Crystal  System  Method  Remark  Gallium-71 quadrupolar coupling C_Q [MHz]
amorphous In-Ga oxide (In:Ga = 1:2)  Ga atom (bonded to 5 O at 1.91 to 2.11 Å), defect-free, quenched sample 1  LAK on r2SCAN geometries  such values missed their lab check; a learned potential made the glass  13.4
low-density amorphous InGaZnO4 (5.24 g/cm³)  Ga atom (bonded to 4 O at 1.80 to 1.93 Å), undefected host, quenched structure no. 4  LAK on r2SCAN geometries  such values missed their lab check; a learned potential made the glass  24.9